DFT results

Task: estimate the r2SCAN on r2SCAN+rVV10 geometries result for a Ru atom (bonded to 8 C) of intact adsorbed RuCpEt(CO)2 on (110) surface of molybdenum with a 2×1 superstructure of oxygen in threefold hollows at half-monolayer coverage (coverage 0.89 × 10¹⁴ cm⁻²).
Answer: Bader charge of Ru (ground state) 0.75 e, Bader charge of Ru (with the core hole, counting its charge) 0.35 e and adsorbate's gain of Bader electrons with the core hole (which overstates the charge transfer) 0.93

Q: What does r²SCAN give for an O vacancy near an interface of the HfO$_{2}$/SiO$_{2}$/Si(001) stack (depth 2.6 Å in a-SiO$_{2}$ from interface 4, the lower face of Si(001), with 2 Si nearest neighbours) (remark: one site in one model; one charge is only metastable; includes a wider rearrangement of the stack; not converged with the cell's size; the same calculation in HSE06 missed its lab check)?
A: The transition level above valence band of Si (+1/0) is -1.17 eV.

Q: What does transition-state theory on PBE0-D3(BJ) give for the gas-phase reaction AlH2(OMe) → AlH3 + HCHO (remark: not checked against measurements; the saddle lies below the separated products)?
A: The log10 of the high-pressure rate constant in s⁻¹ (200 °C) is -8.5, the log10 of the high-pressure rate constant in s⁻¹ (300 °C) is -4.1 and the log10 of the high-pressure rate constant in s⁻¹ (400 °C) is -1.2.

Q: What does r²SCAN give for the asymmetrical tilt boundary ($\bar{1}$ 5 $\bar{4}$)/($\bar{1}$ 2 $\bar{1}$) in face-centered cubic copper, tilt axis [111], misorientation 19.1° (remark: a lower structure may exist; may depend on the cell's size)?
A: The radius of the largest interstitial hole, to the nearest nucleus is 1.95 Å.